Calculated properties

Q: What does r²SCAN give for Fe$_{17}$Si$_{8}$Ti$_{7}$ (space group Fm-3m)?
A: The largest site-resolved magnetic moment is 2.93 μ_B, the magnetization is 0.13 T, the abs((N_↑ − N_↓)/(N_↑ + N_↓)) at E$_{F}$ is 100 % and the energy advantage of parallel spin alignment over the best alternative arrangement is 11 meV per magnetic atom.